{"formula": "ScAl7N8", "sg": "Cm", "case": "Sn on Al's site, an ordered alloy, on the 2a site with 4 N neighbours at a mean 1.91 Å, with the pure elements as reservoirs", "xc": "HSE", "remark": "not checked against measurements", "defect formation energy with EF halfway between the VBM and CBM [eV]": 3.86, "lowest-formation-energy charge state at midgap [e]": 1, "formation energy in the +1 charge state with the Fermi level at the valence band maximum [eV]": 1.17, "formation energy in the -1 charge state with the Fermi level at the valence band maximum [eV]": 9.52, "formation energy in the -2 charge state with the Fermi level at the valence band maximum [eV]": 14.72}
{"formula": "CuAu-ordered GaAlAs2", "case": "Ba_Ga center, ordered compound, μi set to the pure elements", "xc": "r2SCAN with HSE06 band edges", "remark": "not converged with the cell's size; not checked against measurements", "defect formation energy with EF halfway between the VBM and CBM [eV]": 1.35, "lowest-formation-energy charge state at midgap [e]": -1}
{"formula": "tungstenite (tungsten(IV) sulfide)", "sg": "P6_3/mmc, hexagonal", "case": "P_i center, using elemental reference phases for the atomic chemical potentials", "xc": "r2SCAN+rVV10 with HSE06 band edges", "remark": "a lower state may be missing; not checked against measurements", "defect formation energy with EF halfway between the VBM and CBM [eV]": 3.09, "lowest-formation-energy charge state at midgap [e]": -1}
{"formula": "2H-molybdenum(IV) sulfide", "sg": "P6_3/mmc, hexagonal", "case": "Ti_i center, using elemental reference phases for the atomic chemical potentials", "xc": "rev-vdW-DF2 with HSE06 band edges", "remark": "a lower state may be missing; not checked against measurements", "defect formation energy with EF halfway between the VBM and CBM [eV]": 0.89, "lowest-formation-energy charge state at midgap [e]": 2}
{"formula": "ceria (CeO2)", "sg": "Fm-3m", "case": "interstitial C, with the pure elements as reservoirs", "xc": "r2SCAN with HSE06 band edges", "remark": "a lower state may be missing; not checked against measurements", "defect formation energy with EF halfway between the VBM and CBM [eV]": 1.15, "lowest-formation-energy charge state at midgap [e]": 4}
{"formula": "GeSi3", "sg": "P-4m2, tetragonal", "case": "Nb_Ge center, ordered compound, μi set to the pure elements", "xc": "HSE", "remark": "a hybrid suits this metal reservoir poorly; not checked against measurements", "defect formation energy with EF halfway between the VBM and CBM [eV]": 3.12, "lowest-formation-energy charge state at midgap [e]": 0.00, "formation energy in the +1 charge state with the Fermi level at the valence band maximum [eV]": 2.86, "formation energy in the 0 charge state with the Fermi level at the valence band maximum [eV]": 3.12, "formation energy in the -1 charge state with the Fermi level at the valence band maximum [eV]": 3.64}
{"formula": "monoclinic arsenic(III) selenide", "sg": "P2_1/c, monoclinic", "case": "P_i center, using elemental reference phases for the atomic chemical potentials", "xc": "r2SCAN+rVV10 with HSE06 band edges", "remark": "a lower state may be missing; not checked against measurements", "defect formation energy with EF halfway between the VBM and CBM [eV]": 1.49, "lowest-formation-energy charge state at midgap [e]": -1}
{"formula": "Cu2O", "sg": "Pn-3m", "case": "interstitial Cr, with the pure elements as reservoirs", "xc": "HSE", "remark": "a lower state may be missing; the guest may have taken a host atom's site; a hybrid suits this metal reservoir poorly; not checked against measurements", "defect formation energy with EF halfway between the VBM and CBM [eV]": 1.85, "lowest-formation-energy charge state at midgap [e]": 1, "formation energy in the +2 charge state with the Fermi level at the valence band maximum [eV]": 0.48, "formation energy in the +1 charge state with the Fermi level at the valence band maximum [eV]": 0.83}
{"formula": "YAl3N4", "sg": "Cm, monoclinic", "case": "C_i center, ordered compound, μi set to the pure elements", "xc": "HSE", "remark": "a lower state may be missing; not checked against measurements", "defect formation energy with EF halfway between the VBM and CBM [eV]": 2.61, "lowest-formation-energy charge state at midgap [e]": 1, "formation energy in the +4 charge state with the Fermi level at the valence band maximum [eV]": -2.73, "formation energy in the +2 charge state with the Fermi level at the valence band maximum [eV]": -1.11, "formation energy in the +1 charge state with the Fermi level at the valence band maximum [eV]": 0.74, "formation energy in the 0 charge state with the Fermi level at the valence band maximum [eV]": 3.27}
{"formula": "4H-SiC", "sg": "P63mc", "case": "As on Si's site, on the 2a site with 4 C neighbours at a mean 1.88 Å, with the pure elements as reservoirs", "xc": "r2SCAN with HSE06 band edges", "remark": "not checked against measurements", "defect formation energy with EF halfway between the VBM and CBM [eV]": 2.31, "lowest-formation-energy charge state at midgap [e]": 1}
{"formula": "tetragonal barium titanium oxide", "sg": "P4mm, tetragonal", "case": "Ga_Ba center, using elemental reference phases for the atomic chemical potentials", "xc": "rev-vdW-DF2 with HSE06 band edges", "remark": "the perfect host is probably unstable at 0 K; not checked against measurements", "defect formation energy with EF halfway between the VBM and CBM [eV]": 4.42, "lowest-formation-energy charge state at midgap [e]": 1}
{"formula": "rutile titanium(IV) oxide", "sg": "P4_2/mnm, tetragonal", "case": "Na_i center, using elemental reference phases for the atomic chemical potentials", "xc": "HSE", "remark": "a lower state may be missing; not checked against measurements", "defect formation energy with EF halfway between the VBM and CBM [eV]": -0.27, "lowest-formation-energy charge state at midgap [e]": 1, "formation energy in the +1 charge state with the Fermi level at the valence band maximum [eV]": -1.98, "formation energy in the 0 charge state with the Fermi level at the valence band maximum [eV]": 1.26}
{"formula": "alpha-quartz silicon(IV) oxide", "sg": "P3_221, trigonal", "case": "B_Si center, using elemental reference phases for the atomic chemical potentials", "xc": "HSE", "remark": "a lower state may be missing; not checked against measurements", "defect formation energy with EF halfway between the VBM and CBM [eV]": 2.70, "lowest-formation-energy charge state at midgap [e]": -1, "formation energy in the +3 charge state with the Fermi level at the valence band maximum [eV]": 2.57, "formation energy in the 0 charge state with the Fermi level at the valence band maximum [eV]": 4.80, "formation energy in the -1 charge state with the Fermi level at the valence band maximum [eV]": 6.61}
{"formula": "c-boron nitride", "case": "H_i center, using elemental reference phases for the atomic chemical potentials", "xc": "HSE", "remark": "not checked against measurements", "defect formation energy with EF halfway between the VBM and CBM [eV]": 4.22, "lowest-formation-energy charge state at midgap [e]": 1, "formation energy in the +1 charge state with the Fermi level at the valence band maximum [eV]": 1.33, "formation energy in the 0 charge state with the Fermi level at the valence band maximum [eV]": 5.24, "formation energy in the -1 charge state with the Fermi level at the valence band maximum [eV]": 9.18}
{"formula": "alpha-aluminium oxide", "sg": "R-3c, rhombohedral", "case": "Gd_Al center, using elemental reference phases for the atomic chemical potentials", "xc": "rev-vdW-DF2 with HSE06 band edges", "remark": "the guest's 4f shell is frozen; not checked against measurements", "defect formation energy with EF halfway between the VBM and CBM [eV]": 2.06, "lowest-formation-energy charge state at midgap [e]": 0.00}
{"formula": "romarchite (tin(II) oxide)", "case": "Au_Sn center, using elemental reference phases for the atomic chemical potentials", "xc": "rev-vdW-DF2 with HSE06 band edges", "remark": "an unsure finite-size correction; not converged with the cell's size; not checked against measurements", "defect formation energy with EF halfway between the VBM and CBM [eV]": 2.57, "lowest-formation-energy charge state at midgap [e]": -1}
{"formula": "alpha-arsenic(III) telluride", "case": "Sn_As center, Wyckoff position 4i, 6-fold coordinated by Te at 2.87 Å on average, Δμi = 0 for all elements (elemental references)", "xc": "rev-vdW-DF2 with HSE06 band edges", "remark": "not checked against measurements", "defect formation energy with EF halfway between the VBM and CBM [eV]": -0.16, "lowest-formation-energy charge state at midgap [e]": 1}
{"formula": "zinc-blende InP", "sg": "F-43m", "case": "Ag on In's site, with the pure elements as reservoirs", "xc": "r2SCAN+rVV10 with HSE06 band edges + a polaron self-interaction correction", "remark": "not checked against measurements", "defect formation energy with EF halfway between the VBM and CBM [eV]": 2.45, "lowest-formation-energy charge state at midgap [e]": -1}
{"formula": "bixbyite Dy2O3", "case": "indium substitutional on dysprosium, on the 8a site with 6 O neighbours at a mean 2.28 Å, with the pure elements as reservoirs", "xc": "HSE", "remark": "the guest's 4f shell is frozen; not checked against measurements", "defect formation energy with EF halfway between the VBM and CBM [eV]": 5.15, "lowest-formation-energy charge state at midgap [e]": 0.00, "formation energy in the 0 charge state with the Fermi level at the valence band maximum [eV]": 5.15, "formation energy in the -2 charge state with the Fermi level at the valence band maximum [eV]": 14.99}
{"formula": "Al7BN8", "sg": "Cm", "case": "Sn on Al's site, an ordered alloy, on the 4b site with 4 N neighbours at a mean 1.90 Å, with the pure elements as reservoirs", "xc": "rev-vdW-DF2 with HSE06 band edges", "remark": "not checked against measurements", "defect formation energy with EF halfway between the VBM and CBM [eV]": 4.08, "lowest-formation-energy charge state at midgap [e]": 1}
{"formula": "alpha-Ga2O3", "sg": "R-3c", "case": "S on O's site, with the pure elements as reservoirs", "xc": "rev-vdW-DF2 with HSE06 band edges", "remark": "not checked against measurements", "defect formation energy with EF halfway between the VBM and CBM [eV]": 4.70, "lowest-formation-energy charge state at midgap [e]": 0.00}
{"formula": "ferroelectric lithium metatantalate", "case": "Mg_Li center, using elemental reference phases for the atomic chemical potentials", "xc": "HSE", "remark": "not checked against measurements", "defect formation energy with EF halfway between the VBM and CBM [eV]": -1.75, "lowest-formation-energy charge state at midgap [e]": 1, "formation energy in the +1 charge state with the Fermi level at the valence band maximum [eV]": -4.49, "formation energy in the 0 charge state with the Fermi level at the valence band maximum [eV]": 0.76}
{"formula": "zinc-blende indium monoantimonide", "case": "Ga_In center, using elemental reference phases for the atomic chemical potentials", "xc": "HSE", "remark": "an unsure finite-size correction; not checked against measurements", "defect formation energy with EF halfway between the VBM and CBM [eV]": 0.01, "lowest-formation-energy charge state at midgap [e]": 0.00, "formation energy in the 0 charge state with the Fermi level at the valence band maximum [eV]": 0.01}
{"formula": "bixbyite scandium(III) oxide", "case": "Sn_Sc center, Wyckoff site 8a, coordination number 6 with O ligands, mean distance 2.12 Å, each chemical potential equal to the energy per atom of the pure element", "xc": "rev-vdW-DF2 with HSE06 band edges", "remark": "not checked against measurements", "defect formation energy with EF halfway between the VBM and CBM [eV]": 5.37, "lowest-formation-energy charge state at midgap [e]": 1}
{"formula": "In3AlAs4", "sg": "P-43m, cubic", "case": "Co_i center, ordered compound, μi set to the pure elements", "xc": "rev-vdW-DF2 with HSE06 band edges", "remark": "a lower state may be missing; not checked against measurements", "defect formation energy with EF halfway between the VBM and CBM [eV]": 2.03, "lowest-formation-energy charge state at midgap [e]": 1}
{"formula": "2H-MoTe2", "sg": "P63/mmc", "case": "Sb on Mo's site, with the pure elements as reservoirs", "xc": "HSE", "remark": "a hybrid suits this metal reservoir poorly; not checked against measurements", "defect formation energy with EF halfway between the VBM and CBM [eV]": 3.43, "lowest-formation-energy charge state at midgap [e]": -1, "formation energy in the +1 charge state with the Fermi level at the valence band maximum [eV]": 3.28, "formation energy in the 0 charge state with the Fermi level at the valence band maximum [eV]": 3.52, "formation energy in the -1 charge state with the Fermi level at the valence band maximum [eV]": 4.03, "formation energy in the -2 charge state with the Fermi level at the valence band maximum [eV]": 5.04}
{"formula": "rutile MgF2", "sg": "P42/mnm", "case": "interstitial As, with the pure elements as reservoirs", "xc": "rev-vdW-DF2 with HSE06 band edges", "remark": "a lower state may be missing; not checked against measurements", "defect formation energy with EF halfway between the VBM and CBM [eV]": 5.94, "lowest-formation-energy charge state at midgap [e]": 1}
{"formula": "zinc-blende gallium(III) antimonide", "case": "Fe_Ga center, using elemental reference phases for the atomic chemical potentials", "xc": "r2SCAN+rVV10 with HSE06 band edges", "remark": "an unsure finite-size correction; not checked against measurements", "defect formation energy with EF halfway between the VBM and CBM [eV]": 1.59, "lowest-formation-energy charge state at midgap [e]": -1}
{"formula": "tausonite (strontium titanium oxide)", "case": "Si_O center, using elemental reference phases for the atomic chemical potentials", "xc": "r2SCAN with HSE06 band edges", "remark": "the perfect host is probably unstable at 0 K; an unsure finite-size correction; not checked against measurements", "defect formation energy with EF halfway between the VBM and CBM [eV]": 0.87, "lowest-formation-energy charge state at midgap [e]": 6}
{"formula": "diamond cubic elemental silicon", "case": "Pb_Si center, using elemental reference phases for the atomic chemical potentials", "xc": "HSE", "remark": "not checked against measurements", "defect formation energy with EF halfway between the VBM and CBM [eV]": 1.40, "lowest-formation-energy charge state at midgap [e]": 0.00, "formation energy in the 0 charge state with the Fermi level at the valence band maximum [eV]": 1.40}
{"formula": "InAl7N8", "sg": "Cm, monoclinic", "case": "Si_i center, ordered compound, μi set to the pure elements", "xc": "rev-vdW-DF2 with HSE06 band edges", "remark": "a lower state may be missing; the guest may have taken a host atom's site; not converged with the cell's size; an unsure finite-size correction; not checked against measurements", "defect formation energy with EF halfway between the VBM and CBM [eV]": 5.19, "lowest-formation-energy charge state at midgap [e]": 4}
{"formula": "WO3", "sg": "P21/c", "case": "Ge on W's site, with the pure elements as reservoirs", "xc": "r2SCAN with HSE06 band edges", "remark": "not checked against measurements", "defect formation energy with EF halfway between the VBM and CBM [eV]": 6.02, "lowest-formation-energy charge state at midgap [e]": -2}